First-principles data

- 4H-SiC, Sc–vacancy defect pair (Sc_Si–V_C), 4H polytype, charge +1, on the C site with 4 Si at 1.88 to 1.90 Å and the Si site with 4 C at 1.88 to 1.89 Å, atom: Sc with 4 C at 2.12 to 2.90 Å, part of the defect: PBEsol ΔSCF on r2SCAN geometries (remark: such values missed their lab check, which had only other elements) core-level Sc 2p binding-energy shift (relative to Sc on Si's site at charge -1) 1.54 eV
- amorphous In-Ga-Zn oxide (In:Ga:Zn = 3:1:1), O atom (bonded to 3 In; to 4 In without the defect; 3.74 Å from the defect) at interstitial H (charge -1; as a hydroxyl; nearest metals Zn at 2.3 Å, In at 2.5 Å, Zn at 2.5 Å, In at 2.7 Å and In at 3.0 Å): r²SCAN (remark: not checked against measurements; a learned potential made the glass; metals trap two of the electrons, and in HSE06 such forms are almost never as stable as charge +1; without the cell's charged background, about 0.2 eV higher per unit of positive charge; with the core hole its sign may differ) initial-state O 1s binding-energy shift (relative to its element's mean in the defect-free film) -0.22 eV, initial-state O 1s binding-energy shift (relative to the same atom without the defect) -0.52 eV
- SiGe (F-43m) with Tl replacing 1.56% of the Si atoms (3.7×10²⁰ cm⁻³), atomically ordered alloy, neutral dopants on a regular lattice, r2SCAN cell of the dopant-free crystal, SOC off: r²SCAN (remark: not checked against measurements) Fermi level below the valence band edge (undoped host with as many holes in jellium) 0.190 eV
- reaction SiH* → H* + Si* on Si-terminated Mo3Si(110) precovered with 4.4 Cl per nm², slab cell with a surface area of 1.35 nm²: harmonic transition-state theory on rev-vdW-DF2 (remark: this method missed its lab check on clean surfaces' barriers) log10 of the forward rate constant in s⁻¹ (200 °C) 9.1, log10 of the forward rate constant in s⁻¹ (300 °C) 9.9, log10 of the forward rate constant in s⁻¹ (400 °C) 10.4, log10 of the backward rate constant in s⁻¹ (300 °C, per site at unit coverages) 11.4
- Cu [Fm-3m], Ti-F complex formed by replacing two Cu atoms with one Ti and one F, 108-site supercell, pair separation 1.90 Å, lattice-site separation 2.53 Å, 4 common host neighbors: r²SCAN shortest F-Cu distance 2.37 Å, displacement of F off the lattice site 0.55 Å
- aqueous-phase scission of the hafnium–oxygen bond in Hf(OH)F2-OHf(OH)3 (a molecular model for HfO2) by H2O2 (whose oxygen–oxygen bond stays intact), extra explicit waters: 3, etchant: 1 M, path: new group binds to the metal first: ωB97M-V/C-PCM//B3LYP-D4 (remark: this method missed its lab check; includes the metal's uptake of water; the metal may hold too few waters; forms with a further bridge, which can be much lower, were left out) Gibbs energy of the reactant complex relative to the separated reactants (25 °C) -145.6 kJ/mol, Gibbs energy of the first transition state relative to the separated reactants (Hf-O forms, 25 °C) -115.6 kJ/mol, Gibbs energy of the first intermediate relative to the separated reactants (with the bond whole and a new group other than water on the metal, 25 °C) -170.4 kJ/mol, Gibbs energy of the second intermediate relative to the separated reactants (with the bond whole and a new group other than water on the metal, 25 °C) -190.8 kJ/mol, Gibbs energy of the third transition state relative to the separated reactants (Hf-O breaks, 25 °C) -116.6 kJ/mol, Gibbs energy of the product complex relative to the separated reactants (25 °C) -144.0 kJ/mol
- ScF3(100) surface at a six-coordinate site, reaction ScBr2* + F* + SiBr4(g) → ScBr3* + SiFBr3(g) at a top Sc atom (originally bonded to 6 F), 1.62 nm² slab cell: rev-vdW-DF2//r2SCAN+rVV10 (remark: not checked against measurements; a state may be metastable) reaction energy of the ligand's uptake 0.34 eV
- rutile TiO2 [P42/mnm], Ru on Ti's site, charge +2, spin 1, about C2 symmetry, nucleus: O with 1 Ru at 1.93 Å and 2 Ti at 1.98 to 2.03 Å, 1.93 Å from the atom with the most spin, mean of 2 alike: HSE net p spin on the atom (in its PAW sphere) 0.117 electrons
- wurtzite AlN, B–N defect pair (B_Al–N_i), Cs-symmetric defect, net charge +2: PBEsol at r2SCAN's lattice mean distance from B to 3 N neighbours (for the defect's B) 1.462 Å, mean distance from N to 2 N neighbours (for the defect's N) 1.407 Å
- gaseous HfC8H24N4, the monomer of Hf2(NMe2)8, from the C2/c crystal, 2 f.u. per primitive cell: rev-vdW-DF2 lowest harmonic wavenumber 9 cm-1
- free-standing (110)-cut membrane of rutile-structured TiO2 (P42/mnm) comprising 6 cationic layers, Zn-doped on Ti sites in a 2×1 cell, 1 Zn and 1 O vacancy per 38 Å² cell, bare, dopants in the middle layers: r2SCAN+rVV10 (remark: not checked against measurements) solution energy (taking up wurtzite ZnO and giving off rutile TiO2) 1.673 eV per Zn, magnitude of the change on doping in the vacuum-level step 0.31 eV
- low-cristobalite SiO2(101) covered with OCH3 at an areal density of 4.9 nm⁻², surface O atom (bonded to Si, and to Al of the adsorbate; 1.3 Å below the adsorbate-free surface's top heavy atom) beside reacted AlMe3 (split into C2H6Al (on O) and C2H6 (with CH3 from the slab, with no bond to the surface)), surface coverage 0.61 nm⁻²: r2SCAN+rVV10 (remark: other products may be lower) bond length O-Si 1.59 Å, bond length O-Al (to the adsorbate) 1.75 Å